Computed values

compound	case	functional	remark	result
a-InGaZnO (In:Ga:Zn = 3:1:1)	O atom (bonded to 2 In, 1 Ga and 1 Zn; 2.86 Å from the defect) at an O vacancy holding two H (charge 0; as two H on metals; the missing O was bonded to 1 In and 2 Ga; nearest metals Ga at 2.0 Å, Ga at 2.2 Å, In at 2.7 Å, In at 3.4 Å and In at 3.6 Å)	r2SCAN meta-GGA	such values missed their lab check; a learned potential made the glass	¹⁷O NMR quadrupolar coupling parameter C_Q -2.20 MHz; asymmetry η_Q of the quadrupole coupling tensor 0.75
a-InGaZnO (In:Ga:Zn = 3:2:1)	O atom (bonded to 2 In and 2 Ga; to 2 In and 1 Ga without the defect; 2.86 Å from the defect) at an O vacancy holding one H (charge -1; as H on metal; the missing O was bonded to 2 In, 1 Ga and 1 Zn; nearest metals Zn at 1.8 Å, Ga at 2.0 Å, In at 2.2 Å, In at 2.6 Å and In at 3.3 Å)	LAK on r2SCAN geometries	such values missed their lab check; a learned potential made the glass; it may ionize in a larger cell; metals trap two of the electrons, and in HSE06 such forms are almost never as stable as charge +1; includes a lasting rearrangement of the glass	¹⁷O NMR quadrupolar coupling parameter C_Q 2.97 MHz